Calculated properties

formula	space group	case	theory	result
tetragonal HgAl2Te4	I-42m	-	DD-r2SCANH with spin-orbit coupling	DD-r²SCANH direct–fundamental gap difference E_g,dir − E_g 0.31 eV
monoclinic Hg2SCN	C2/m	-	r2SCAN+D4	static ε_r 18.6
tetragonal Na2CdGeS4	I-4	-	r2SCAN+rVV10	cell volume per atom 24.2 Å³/atom
monoclinic K2Li2HfTe4	C2/m	start: r²SCAN	GW (G0W0 from r2SCAN)	theoretical E_gap 1.60 eV